formula  system  functional  remark  result
amorphous TiO2 with 4.1 OH per nm²  reaction O-H* + Ru(cymene)(chd) → O-Ru(cymene)(chd·H)* (Ru(cymene)(chd) = (1,3-cyclohexadiene)(p-cymene)ruthenium), 1.46 nm² cell  r²SCAN+rVV10  not checked against measurements; one patch of a glass that a learned potential made  reaction energy (from the separated reactants to the adsorbed products) -1.79 eV
a-SiO2 with an OH site density of 4.1 sites/nm²  reaction O-H* + SiMe3(NMe2) → O-SiMe3* + HNMe2 (SiMe3(NMe2) = (dimethylamino)trimethylsilane), 1.45 nm² cell  r²SCAN+rVV10  not checked against measurements; one patch of a glass that a learned potential made; the slab has a lower form  reaction energy (from the separated reactants to the adsorbed products) -1.47 eV; reaction energy (from the separated reactants to the separated products) -0.95 eV; reaction energy (from the separated reactants to the separated products, with the surface annealed) -1.05 eV; desorption energy of the gaseous product 0.52 eV